Calculated properties

Formula	System	Method	Remark	Result
SiH3Cl* on Ni/Si-terminated NiSi(111) bearing 1.9 pre-adsorbed N,N′-dimethylacetamidinate (Me-amd) ligands per nm²	1.54 nm² cell, Me-amd: N,N'-dimethylacetamidinate	rev-vdW-DF2	an adsorbed state may be short-lived; the search may have missed a lower arrangement of the layer	longest intra-adsorbate Si-H bond length 1.49 angstrom; r(Si–Cl) within the adsorbate 2.11 angstrom
SiH4 adsorbed on Si-terminated TaSi2(10-12) precovered with 11.8 Si per nm²	1.53 nm² cell	rev-vdW-DF2	-	longest intra-adsorbate Si-H bond length 1.50 angstrom
Si2H6 adsorbed on Si-terminated PtSi(011) (axes b < a < c) precovered with 3.8 CH3 per nm²	1.58 nm² cell	rev-vdW-DF2	-	longest intra-adsorbate Si-H bond length 1.50 angstrom; intra-adsorbate Si–Si bond length 2.35 angstrom
Ir(100) with adsorbed SiH2OC(CH3)(CHC(CH3)(O))	-	rev-vdW-DF2	-	longest intra-adsorbate Si-H bond length 1.50 angstrom